Computed values

Within PBE0-D3(BJ), gaseous ZrCl3(OtBu) is found to have a Zr-Cl bond length (central atom to ligand) of 2.347 angstrom, a Zr-O bond length (central atom to ligand) of 1.856 angstrom, an intrinsic atomic orbital (IAO) charge of the central Zr atom of 1.36 e and a q(Zr) of the central atom from Bader analysis of 2.44 e.